r²SCAN+SOC run on rhombohedral SrLa3MgIn3 intermetallic [R3m] (remark: doubtful: it includes the strain energy of another functional's geometry) finished: E_mix (ref. La4MgIn3 and Sr4MgIn3, both R-3m) = -3.092 meV atom⁻¹